Calculated properties

| Compound | Space group | Theory | Energy relative to the composition-weighted average of Li2RbPS4 and Li2RbPSe4 in their I-42m forms [meV per atom] |
|---|---|---|---|
| Li2RbPSe2S2 | Fmm2 | vdW-DF-C09 | 1.143 |